Calculated properties

Task: estimate the DFT-r2SCAN result for C_(Ge,Si) at the C49-TiSi<sub>2</sub>(010)/Si<sub>0.5</sub>Ge<sub>0.5</sub>(001) interface (1.62×10¹⁴/cm²) (remark: another sort of site lies lower; a lone dopant may differ; an idealized interface; this method failed its lab check).
Answer: interfacial segregation energy relative to bulk Si<sub>0.5</sub>Ge<sub>0.5</sub> -0.93 eV, segregation energy from bulk C49-TiSi<sub>2</sub> -0.75 eV, ΔE<sub>part</sub> = E<sub>bulk</sub>(C49-TiSi<sub>2</sub>) − E<sub>bulk</sub>(Si<sub>0.5</sub>Ge<sub>0.5</sub>) -0.18 eV and ΔSBH for electrons (doped − undoped) -0.03 eV

Q: What does DFT-HSE06 give for interstitial O at the type-B NiSi<sub>2</sub>(111)/Si(111) interface (1.95×10¹⁴/cm²) (remark: an idealized interface; the same calculation in r2SCAN failed its lab check)?
A: The interfacial segregation energy (Si bulk reference) is 0.10 eV, the interfacial segregation energy relative to bulk NiSi<sub>2</sub> is -1.37 eV, the energy to move the dopant from the silicon interior to the NiSi<sub>2</sub> interior is 1.47 eV and the ΔSBH for electrons (doped − undoped) is -0.03 eV.

Q: What does DFT-HSE06 give for O substituting for N at the TiN(111)/GaN(10-10) interface (3.03×10¹⁴/cm²) (remark: the contact is strongly strained; the reference site may not be converged; a lone dopant may differ; an idealized interface; the same calculation in r2SCAN failed its lab check on Si and Ge)?
A: The interfacial segregation energy relative to bulk GaN is -2.81 eV, the interfacial segregation energy relative to bulk TiN is -1.71 eV and the energy of partitioning from GaN into TiN is -1.10 eV.

Q: What does DFT-r2SCAN give for PtSi(110) film on Si(111) substrate, Ni on the Pt site at the interface (0.65×10¹⁴/cm²) (remark: an idealized interface; this method failed its lab check)?
A: The interfacial segregation energy relative to bulk PtSi is 0.12 eV and the ΔSBH for electrons (doped − undoped) is 0.01 eV.

Q: What does DFT-r2SCAN give for substitutional W on the Ni site at the NiSi(001)/Si(001) interface (1.12×10¹⁴/cm²) (remark: the contact is strongly strained; a lone dopant may differ; an idealized interface; this method failed its lab check)?
A: The interfacial segregation energy relative to bulk NiSi is -1.59 eV.

Task: estimate the DFT-r2SCAN result for interstitial O at the NiSi(100)/Si(111) interface (0.65×10¹⁴/cm²) (remark: another sort of site lies lower; the contact is strongly strained; an idealized interface; this method failed its lab check).
Answer: interfacial segregation energy (Si bulk reference) -0.38 eV and interfacial segregation energy relative to bulk NiSi -2.65 eV

Q: What does DFT-r2SCAN give for H as an interstitial at the interface of Pd(001) on GaAs(001) (0.78×10¹⁴ per cm²) (remark: an idealized interface; this method failed its lab check on Si and Ge)?
A: The interfacial segregation energy relative to bulk GaAs is -2.04 eV, the interfacial segregation energy (Pd bulk reference) is -0.19 eV and the ΔSBH for electrons (doped − undoped) is 0.00 eV.

Task: estimate the DFT-r2SCAN result for substitutional Se on the Si site at the TiSi(111)/Si(001) interface (1.12×10¹⁴/cm²) (remark: an idealized interface; this method failed its lab check).
Answer: interfacial segregation energy (Si bulk reference) -2.56 eV, interfacial segregation energy relative to bulk TiSi -1.97 eV, energy to move the dopant from the silicon interior to the TiSi interior -0.59 eV and ΔSBH for electrons (doped − undoped) 0.12 eV